* NaBaPbNbO6 in F-43m: DD-RSH-CAM computed band gap 4.08 eV
* rutile VO2 in P42/mnm, tetragonal: PBEsol density of states within about 0.2 eV of the Fermi level 0.507 states/eV per atom, spin polarisation near the Fermi level 82.63 %, largest spin moment on one atom 1.016 μB